Simulation summary

Task: estimate the RPBE ΔSCF on r²SCAN+rVV10 geometries result for a C atom (in C10H9Ru; bonded to 2 C and Ru, and to 3 Co of the surface) of reacted RuCp2 (split into C10H9Ru (on Co) and H (on Co)) on bare Co(0001) surface (adsorbed at an areal density of 1.19/nm²) (remark: not checked against measurements; other products may be lower).
Answer: ΔBE(C 1s) vs. C bonded to H, 2 C and Ru in RuCp2(g) after adding Φ of the adsorbate-free surface -0.91 eV

Q: What does r²SCAN ΔSCF on r²SCAN+rVV10 geometries give for a C atom (in C7H13HfN2; bonded to H, 2 C and Hf; one of 5 alike) of the adsorbed product of the step O-Hf(C5H5)(NMe2)2* + NH3 → O-Hf(C5H5)(NH2)(NMe2)* + HNMe2 (earlier: HfCp(NMe2)3 binds at O-H and loses NMe2 as HNMe2) on (101)-oriented α-cristobalite SiO2 with a single-silanol surface concentration of 4.9 × 10¹⁴ cm⁻² (adsorbed at an areal density of 0.61/nm²) (remark: not checked against measurements; the product may have lower forms)?
A: The carbon 1s core-electron binding energy shift (ΔCEBE) relative to C bonded to H, 2 C and Hf in tris(dimethylamino)cyclopentadienyl hafnium vapor is 0.63 eV, the initial-state part of the C 1s shift (relative to C bonded to H, 2 C and Hf in gaseous HfCp(NMe2)3) is 1.06 eV and the final-state (screening) part of the C 1s shift (relative to C bonded to H, 2 C and Hf in gaseous HfCp(NMe2)3) is -0.43 eV.

Q: What does PBEsol ΔSCF on r²SCAN+rVV10 geometries give for a C atom (bonded to 3 H and Si; one of 3 alike) of intact adsorbed SiMe3(NMe2) on structurally distorted (100)-oriented cubic TaN with a bare surface (adsorbed at an areal density of 0.65/nm²) (remark: not checked against measurements; the thin slab distorts; the surface is metastable, as it has a lower form; the slab is probably too thin, so it may be 0.4 eV off; at best metastable, as a reacted form is lower; the hole is probably overscreened in this small cell)?
A: The C 1s core-electron binding energy shift (ΔCEBE) from C with 3 H and one Si as bonded neighbours in an isolated DMATMS molecule, adsorbate-free work function added is -0.96 eV.

Q: What does HSE06 ΔSCF on r²SCAN+rVV10 geometries give for a C atom (bonded to 3 H and N; C-N 1.47 Å) of intact adsorbed (3-dimethylaminopropyl)dimethylindium on clean a-InGaZnO4 slab (adsorbed at an areal density of 0.86/nm²) (remark: not checked against measurements; one small patch, and a learned potential made the glass; partly dissociated, with a bond stretched by over 18%; at best metastable, as a reacted form is lower)?
A: The core-level C 1s binding-energy shift (relative to C bonded to 3 H and N in gaseous InMe2(dmp)) is 1.29 eV.

Task: estimate the r²SCAN ΔSCF on r²SCAN+rVV10 geometries result for a C atom (in C6H19N2Si, which has no bond to the surface; bonded to 3 H and N; C-N 1.49 Å; one of 3 alike) of reacted SiMe2(NMe2)2 (turned into C6H19N2Si (with H from the slab, with no bond to the surface)) on Ru(0001), with a full layer of H in fcc hollows (coverage 0.99 per nm²) (remark: not checked against measurements; other products may be lower; the hole is probably overscreened in this small cell; a charge-transfer final state, so the main line may lie higher).
Answer: C 1s XPS chemical shift vs. C bonded to 3 H and N in BDMADMS vapor with the adsorbate-free surface's work function added 1.28 eV and final-state (screening) part of the C 1s shift (relative to C bonded to 3 H and N in gaseous SiMe2(NMe2)2, after adding the adsorbate-free surface's work function) -1.65 eV

Task: estimate the RPBE ΔSCF on r²SCAN+rVV10 geometries result for a C atom (in C5H15N2Si; bonded to 3 H and Si) of reacted SiMe2(NMe2)2 (split into C5H15N2Si (on Mo) and CH3 (on Mo)) on bare Mo(110) (coverage 0.89 per nm²) (remark: not checked against measurements; other products may be lower).
Answer: C 1s XPS chemical shift vs. C bonded to 3 H and Si in BDMADMS vapor with the adsorbate-free surface's work function added -1.10 eV

Q: What does HSE06 ΔSCF on r²SCAN geometries give for C(O)-C(Al) in alpha-Al2O3 (charge -3, atom: C with 1 C at 1.25 Å and 3 Al at 1.96 to 2.11 Å, part of the defect) (remark: such values missed their lab check)?
A: The C 1s XPS chemical shift vs. C on the Al site (q = +1) is -11.21 eV.

Task: estimate the PBEsol ΔSCF on r²SCAN+rVV10 geometries result for a C atom (in C4H10Ga; bonded to 3 H and C; one of 2 alike) of the adsorbed product of the step N-H* + GaEt3 → N-GaEt2* + C2H6 on β-Si3N4(0001) surface with 6.0 NH2 and 6.0 NH groups per nm² (adsorbed at an areal density of 0.67/nm²) (remark: not checked against measurements; the product may have lower forms).
Answer: BE(C 1s) − BE(C 1s of C bonded to 3 H and C in gaseous GaEt3) -1.68 eV